a mean-field microkinetic model on rev-vdW-DF2 (worse than guessing on published processes) predicts that thermal ALD of RhSi on Si-terminated MnP-type RhSi(011) (axes b < a < c) from Rh(acac)3, then Si3H8 (doses: 10 Pa for 2 s then 100 Pa for 10 s, with 5 s purges, acac: acetylacetonate) (remark: this model missed its lab check; growth from the precursor alone may be false; the model has no sink for the precursor's carbon, so any that stays limits growth; no growth of RhSi, with solid C favoured; that may be false, as this functional puts deposition too far uphill; not yet steady) has a net Rh atom uptake per ALD cycle at 200 °C of 0.00 atoms/nm² and a net Si atom uptake per ALD cycle at 200 °C of 0.00 atoms/nm².

a mean-field microkinetic model on optB88-vdW//rev-vdW-DF2 (worse than guessing on published processes) gives thermal ALD of Rh on Rh(111) using Rh(acac)(cod) and HCOOH (doses: 10 Pa for 2 s then 100 Pa for 10 s, with 5 s purges, acac: acetylacetonate, cod: 1,5-cyclooctadiene) (remark: this model missed its lab check; the model has no sink for the precursor's carbon, so any that stays limits growth; self-limited growth, with solid C favoured) a net Rh atom uptake per ALD cycle at 400 °C of 0.64 atoms/nm².